At the DFT-r2SCAN level, the (010) surface of InAl3P4 [Cm] (9.8 Å film) shows an E_vac − E_VBM of 5.84 eV.
At the HSEsol level, a (100)-oriented surface of SnPb₂SSe₂ [Imm2] (8.5-Å-thick slab) shows an E_vac − E_VBM of 4.84 eV.
According to DFT-r2SCAN, a free-standing 2D crystal of Sn₂HfS₃Se₃ (remark: doubtful) has an E_vac − E_VBM of 6.33 eV.
At the rVV10 level, a free-standing 2D crystal of Sb₂SeTe₂ [P1̄] (1-layer-thick film) shows an E_vac − E_VBM of 5.31 eV.
According to r2SCAN+rVV10, a (110)-oriented surface of AlCuNiZr [F4̄3m] (4.3-Å-thick slab) has an E_vac − E_VBM of 4.08 eV.
At the TASK level, a free-standing 2D crystal of Ca₂SCl₂ [R3̄m] (1-layer-thick film) shows an E_vac − E_VBM of 7.54 eV.
At the HSE12s level, a (110) slab of zirconia (thickness: approx. 7 Å) shows an E_vac − E_VBM of 6.99 eV.
According to DFT-PBEsol, a (101̄0)-oriented surface of NiInF₆ [R3̄] (4.4-Å-thick slab) has an E_vac − E_VBM of 8.89 eV.
According to DFT-r2SCAN, the (110) surface of CsAuC2 [P4/mmm] (6.7 Å film) has an E_vac − E_VBM of 4.50 eV.
According to DFT-PBEsol, the (10-10) surface of Al3AsSb2 [P63mc] (3.7 Å film) has an E_vac − E_VBM of 5.15 eV.
At the DFT-PBEsol level, a (112̄0)-oriented surface of lutetium oxyselenide [P3̄m1] (5.6-Å-thick slab) shows an E_vac − E_VBM of 4.27 eV.
At the optB88-vdW level, a free-standing 2D crystal of BiInS [C2/m] (2-layer) shows an E_vac − E_VBM of 4.97 eV.
According to DFT-r2SCAN, a neutral O vacancy (next to 1 Co and 2 Mn) in a sheet of Mn2CoO6 (27-atom cell) (remark: not the ground state; doubtful) has an E_vac − E_VBM of 7.48 eV.
At the r2SCAN+rVV10 level, a (100)-oriented surface of LaO₂ [Immm] (11.1-Å-thick slab) shows an E_vac − E_VBM of 3.72 eV.
At the DFT-PBEsol level, a (111)-oriented surface of MgBa₂H₆ [Fm3̄m] (4.6-Å-thick slab) shows an E_vac − E_VBM of 3.89 eV.
According to r2SCAN+D3(BJ)-ATM, a (100)-oriented surface of ZnMgO₂ [P4̄m2] (14.6-Å-thick slab) has an E_vac − E_VBM of 5.76 eV.
According to SCAN+rVV10, a free-standing 2D crystal of MoWS₃Se [C2/m] (1-layer-thick film) (remark: doubtful) has an E_vac − E_VBM of 5.68 eV.
According to DFT-HSE06, the (100) surface of Ga3Al2As2Sb3 [I-4m2] (8.4 Å film) (remark: doubtful: the cells may differ in a second way, such as a distortion that only some of them made, so their differences needn't come from the stated change) has an E_vac − E_VBM of 5.11 eV.
According to r2SCAN+rVV10, a free-standing 2D crystal of Re₂SeTe₃ [P1̄] (1-layer-thick film) has an E_vac − E_VBM of 4.96 eV.
According to DFT-PBEsol, a (001)-oriented surface of scheelite-type RbO₄I (9.7-Å-thick slab) has an E_vac − E_VBM of 7.60 eV.
According to HSEsol, a (010)-oriented surface of germanium dioxide [Pna2₁] (14.3-Å-thick slab) has an E_vac − E_VBM of 9.19 eV.
According to DFT-PBEsol, a (101̄0)-oriented surface of TlRbI₂ [R3̄m] (5.8-Å-thick slab) (remark: doubtful: a label or description may not fit the structure that was computed) has an E_vac − E_VBM of 5.32 eV.
At the PBEsol+D3 level, a sheet of BiSbSeTe2 [R-3m] (3 layers) (remark: doubtful) shows an E_vac − E_VBM of 4.94 eV.
According to DFT-PBEsol, a (112̄0)-oriented surface of Ga₂In₃P₂Sb₃ [R3m] (6.5-Å-thick slab) has an E_vac − E_VBM of 4.88 eV.